Simulation summary

Formula, Space group, Theory, Calculated band gap [eV]
In₂Al₃GaAs₄Sb₂, Cm, HSE06, 0.53
Rh₂PdAl, I4/mmm, PBEsol+SOC, 0.00